RbScC2S6 (R-3) | DFT (PBEsol) (remark: doubtful) | conduction-band effective mass 0.71 mₑ
Na2Be2AsP (Imma) | r2SCAN-L | formation enthalpy -0.51 eV atom⁻¹
BeMn3O6 (R3) | DFT (r2SCAN) | direction-averaged hole mass mh (harmonic mean) 2.052 mₑ | highest spin moment of any atom 4.111 Bohr magnetons
CoPt2NiSi2 (R3m) | SCAN+rVV10 | electronic density of states near the Fermi level (within about 0.2 eV) 0.337 states/eV per atom
VRuPtAu (Pmmm), +1.5% biaxial strain in the (100) plane | MACE-MPA-0 (machine-learned potential) | mean atomic volume 15.2 Å3/atom
YSbO4 (P21/c) | B1WC | computed bandgap energy 3.77 eV
LaPdAs (I41md) | hybrid DFT (HSE06) | mean atomic volume 22.6 Å3/atom
RuAuBi2O6 (R3) | hybrid DFT (HSE06) | highest spin moment of any atom 1.692 Bohr magnetons
MgYScPt2 (I-4m2), +1.5% biaxial strain in the (001) plane | DFT (PBEsol) (remark: without LO-TO splitting) | ω_max(Γ) 335 cm^-1
SrLaCo (Cmcm) | MACE-MPA-0 (machine-learned potential) | lowest zone-center optical phonon frequency (negative if imaginary) 26.81 cm^-1
Sr2LaFe2RuO9 (P-3m1) | SOGGA | magnetic moment 0.61 μB per atom
ordered Ga0.2Al0.8N (Imm2) | M06-SX | computed bandgap energy 4.68 eV